Calculations on a surface Hf atom (bonded to 6 O; 0.9 Å below the adsorbate-free surface's top heavy atom) beside reacted Si2H6 (split into H5Si2 (on Hf and O) and H (on Hf)) on bare m-HfO$_{2}$(001) surface (adsorption density 0.95 nm⁻²) with HSE06 ΔSCF on r²SCAN+rVV10 geometries (remark: its lab check passed, but had no case like this; the surface is metastable, as it has a lower form; its calibration, in a metal, may not carry over; other products may be lower; less sure for a transition metal in a compound) yield a core-level Hf 4f7/2 binding energy (from the vacuum level of the adsorbate-free surface, calibrated to one measured line) of 22.08 eV.